First-principles data

monoclinic Bi2NiPd8Pt in #12 (at 6 GPa) was studied in r2SCAN meta-GGA, where its density of states within about 0.4 eV of the Fermi level equals 0.782 states/eV per atom. trigonal Ca3S2Se in #164 was studied in AM05, where its mean electron mass equals 0.39 electron masses. Within MACE-MPA-0+D3(BJ) (machine-learned potential), tetragonal Ag2BGaO4 in #82 (-0.75% biaxial strain in the (001) plane) is found to have a volume of 11.4 Å³ per atom. cubic Au3Ru in #221 was studied in HSE06 hybrid DFT, where its volume equals 16.5 Å³ per atom. orthorhombic As2MoTa in #44 (-2% biaxial strain in the (100) plane) was studied in SCAN+rVV10, where its volume equals 16.0 Å³ per atom. rhombohedral SeTe2 in #160 (at 0.5 GPa) was studied in rev-vdW-DF2, where its volume equals 30.1 Å³ per atom. Within DFT-LDA, rhombohedral AsBaH in #160 is found to have a volume of 24.3 Å³ per atom. Within r2SCAN+D3(BJ), trigonal Pt3Se10SnZr in #156 (at 3 GPa) is found to have a lattice constant a of 3.732 Å, a lattice constant c of 26.50 Å, a density of 8.235 g/cm³, a mean distance to the nearest neighbour of 2.571 Å, a shortest distance from Sn to its first shell of neighbours of 2.672 Å and a longest distance from Sn to its first shell of neighbours of 2.683 Å. tetragonal Ba2GeO4 in #139 (on the lattice of Ba2SnO4) was studied in evGW0@r2SCAN, where its computed band gap equals 4.05 eV. orthorhombic ordered Mo1.5W0.5N in #25 (-1% uniaxial strain along [001]) was studied in PET-OMat-S (machine-learned potential), where its volume equals 12.1 Å³ per atom. Within r2SCAN meta-GGA, rhombohedral GaIn3N7Sc3 in #160 (remark: without LO-TO splitting) is found to have a top optical phonon of 657 cm⁻¹. tetragonal F2Mn2OSr2Te2 in #139 was studied in EV93, where its computed band gap equals 0.64 eV. hexagonal La2O3 (+3.6% shear strain between [0001] and [11-20]) was studied in DFT (PBEsol), where its lowest optical phonon at the zone centre (negative if imaginary) equals 103.3 cm⁻¹, its mean lattice thermal conductivity at 300 K equals 3.508 W/(m K), its lattice thermal conductivity across the c axis at 300 K equals 3.639 W/(m K), its lattice thermal conductivity along the c axis at 300 K equals 3.246 W/(m K) and its mean lattice thermal conductivity at 300 K with a single isotope of each element equals 3.509 W/(m K). Within DFT (PBEsol), CdSnBr6 in R-3 is found to have a mean electron mass of 0.28 electron masses. Within DFT (PBEsol), tetragonal Ca2F2FeO2 in #139 (remark: doubtful) is found to have a volume of 12.2 Å³ per atom. Within DFT (PBEsol), Sc2Co2Al in Immm is found to have a lattice constant a of 3.926 Å, a lattice constant b of 5.185 Å, a lattice constant c of 7.543 Å, a density of 5.078 g/cm³ and a mean distance to the nearest neighbour of 2.468 Å. Cs3TeO4F in P-43m was studied in WC, where its mean electron mass equals 0.73 electron masses. tetragonal ordered ZrIn0.5Al0.5 in #123 was studied in DFT (PBEsol), where its elastic constant C13 equals 73.72 GPa, its elastic constant C33 equals 172.6 GPa, its elastic constant C44 equals 84.95 GPa, its Poisson's ratio (Hill average) equals 0.278, its longitudinal speed of sound in a polycrystal equals 5.196 km/s and its transverse speed of sound in a polycrystal equals 2.883 km/s. orthorhombic ordered In0.6Ga0.4N in #44 was studied in r2SCAN meta-GGA, where its hole mass (harmonic mean over directions) equals 0.158 m_e. Within HSE06 hybrid DFT, tetragonal Ca3Hf2O7 in #139 (remark: without LO-TO splitting) is found to have a top optical phonon of 796 cm⁻¹. monoclinic Cl3F3O2W2 in #6 was studied in optPBE-vdW, where its volume equals 20.6 Å³ per atom. monoclinic CaO6Ta2 in #12 was studied in B3PW91, where its computed band gap equals 6.05 eV. Measurements on CaO6Ta2 (phase not stated) find a band gap of 4.0 eV. Within r2SCAN+rVV10, orthorhombic Ag4AlGa3Sc4 in #44 is found to have a volume of 18.3 Å³ per atom. monoclinic Ge4O9Sr in #5 was studied in MACE-MPA-0 (machine-learned potential), where its bulk modulus equals 116 GPa. Within DFT (PBEsol), cubic AlCuIrZr in #216 is found to have an elastic constant C44 of 45.20 GPa, a Poisson's ratio (Hill average) of 0.411, a longitudinal speed of sound in a polycrystal of 4.723 km/s, a transverse speed of sound in a polycrystal of 1.840 km/s and an elastic Debye temperature of 250.1 K. gray As (-2% uniaxial strain along [11-20]) was studied in HSE06+D3(BJ), where its density of states within about 0.2 eV of the Fermi level equals 0.038 states/eV per atom, its energy relative to the unstrained cell equals 2.777 meV/atom and its uniaxial stress, positive in tension equals -2.287 GPa. Within r2SCAN meta-GGA, hexagonal Cr3Ta4 in #191 (+2.4% uniaxial strain along [0001]) is found to have a mean transverse strain of -0.543 %. Within HLE17, monoclinic Br2CdO2Sn2 in #12 is found to have a mean electron mass of 0.52 electron masses. Within MS1, Ca2MoCuN2 in Pmmm is found to have a computed band gap of 0.00 eV. tetragonal AlCo2Ti in #123 was studied in r2SCAN meta-GGA, where its density equals 6.514 g/cm³, its mean distance to the nearest neighbour equals 2.517 Å, its lattice constant a equals 4.102 Å, its lattice constant c equals 2.920 Å and its mean distance from the Ti site to its 8 nearest neighbours equals 2.517 Å. tetragonal Br2Cl2Cs2Zn in #139 was studied in r2SCAN-L (remark: doubtful), where its hole mass (harmonic mean over directions) equals 2.220 m_e. NaCdPO4 in I-4 (-1.5% biaxial strain in the (100) plane) was studied in HSE06 hybrid DFT, where its computed smallest direct gap equals 5.505 eV.